With transition-state theory on HSE06-D3(BJ)//r²SCAN+rVV10, we obtain for the etch step (*Ge)SiH2Cl + H2O(g) → *GeH + SiH2Cl(OH)(g) (H2O breaking the last Si-Ge back bond) on H-Ge(111) surface with each top Ge atom singly terminated (in-plane cell area of 1.25 nm²) (remark: r2SCAN+rVV10 missed its lab check on barriers) a log10 of the reaction rate per free site in s⁻¹ from the gas phase at 1 Torr and 25 °C of -17.0, a log10 of the reaction rate per free site in s⁻¹ from the gas phase at 1 Torr and 250 °C of -9.1, a log10 of the reaction rate per free site in s⁻¹ from the gas phase at 1 Torr and 600 °C of -4.8 and a log10 of the forward rate constant (s⁻¹) at 25 °C, starting from the adsorbed reactant of -10.3.